V3PO7, (11-20) slab, about 8 Å thick (on the ordered crystal's own axes) | DFT (r2SCAN) | largest spin moment on one atom 2.041 μB